DFT results

When Mo2PtAg (Pmm2, No. 25) (-2.4% uniaxial strain along [010]) is calculated with LDA, the density of states within about 0.2 eV of the Fermi level is 0.556 states/eV per atom, the energy relative to the unstrained cell is 11.81 meV/atom and the uniaxial stress, positive in tension is -10.47 GPa.
When SnSi3 (P21/m, No. 11) is calculated with GFN1-xTB (tight binding), the lowest optical phonon at the zone centre (negative if imaginary) is -48.61 cm⁻¹.
We ran r²SCAN on SrAl2TiO6 (I-42m, No. 121) and found that its formation energy is -3.08 eV per atom.
When Sr3ZrRuO7 (I4mm, No. 107) is calculated with SevenNet-l3i5 (machine-learned potential), the formation energy is -2.51 eV per atom.
When Zn4SnSiO8 (F-43m, No. 216) is calculated with rigid-ion Morse (force field) (remark: without LO-TO splitting), the highest zone-center phonon is 918 cm⁻¹.
We ran LDA on AlB5N6 (R32, No. 155) (+1% biaxial strain in the (0001) plane) and found that its electron effective mass is 0.99 electron masses.
When In2AgF3 (P-3m1, No. 164) is calculated with GGA-PBEsol, the formation energy is -1.29 eV per atom.
We ran PBE+D3(BJ) on AlAsSe2Te2 (P-6m2, No. 187) and found that its volume is 23.4 Å³ per atom.
We ran GGA-PBE on RbKBrI (P4/mmm, No. 123) (+2.4% biaxial strain in the (001) plane) and found that its strain normal to the (001) plane is -0.747 %.
We ran PBE+D3 on a two-dimensional structure of CdHgCl4 and found that its electron affinity is 5.06 eV.
We ran GGA-PBEsol on antifluorite Na2Se (Fm-3m) (+2% biaxial strain in the (110) plane) and found that its density is 2.615 g/cm³, its mean distance to the nearest neighbour is 2.932 Å, its shortest distance from Na to its first shell of neighbours is 2.932 Å, its longest distance from Na to its first shell of neighbours is 2.977 Å and its strain normal to the (110) plane is -1.306 %. When unstrained Na2Se (Fm-3m) is measured, the density is 2.625 g/cm³ (283 K).
When beta-Nb2N (P-31m, No. 162) is calculated with PET-OMAD-S (machine-learned potential), the volume is 13.2 Å³ per atom.
When RbMn4VO7 (Cmc21) is calculated with PBE+U, the lattice constant a is 6.317 Å, the lattice constant b is 10.84 Å and the lattice constant c is 10.13 Å.
When tetragonal HfO2 is calculated with GGA-PBE, the static dielectric constant is 136.7. Experimentally, HfO2 (phase not stated) has a static permittivity of 25 (298 K).
We ran GFN1-xTB (tight binding) on TaWMo2S8 (Pmm2, No. 25) (remark: without LO-TO splitting) and found that its highest zone-center phonon is 411 cm⁻¹.
We ran GGA-PBEsol on Fe3NiB2 (Fmm2, No. 42) and found that its magnetic moment is 0.97 μB per atom.